DFT results

HfO2 [Pca2_1], H_i-Sr_Hf pair, charge 0, spin 1/2, about C1 symmetry, nucleus: Hf with 7 O at 2.01 to 2.26 Å, 2.08 Å from the atom with the most spin by PBEsol on HSE06 geometries (remark: this charge is never the stable one; the electron may be partly the host's own; the isotropic part lacks core polarization) → ¹⁷⁷Hf isotropic hyperfine parameter a_iso -18.9 MHz, ¹⁷⁷Hf anisotropic hyperfine parameter b (A∥ = a + 2b) -0.68 MHz
ordered Hf0.5Zr0.5O2 [Pc], Vac_O-Ga_Hf pair, polar orthorhombic phase, Hf and Zr in alternate (001) planes, charge -2, spin 1/2, on the O site with 2 Hf and 1 Zr at a mean 2.11 Å, about C1 symmetry, nucleus: Hf with 6 O at 2.03 to 2.33 Å, 3.3 Å from the atom with the most spin by HSE06 hybrid DFT (remark: hardly checked against measurements for such a metal; the isotropic part lacks core polarization) → ¹⁷⁷Hf isotropic hyperfine parameter a_iso -0.42 MHz, ¹⁷⁷Hf anisotropic hyperfine parameter b (A∥ = a + 2b) 2.92 MHz